TiWTa2Ge4Si4 in C222 was studied in r²SCAN+rVV10, where its calculated band gap equals 0.0 eV. Within WC, a (1 0 0)-oriented surface of CaCoNiAs2 in I-4m2 (film 4.0 angstroms in thickness) (remark: doubtful) is found to have a magnetic moment of 0.0 μB/atom.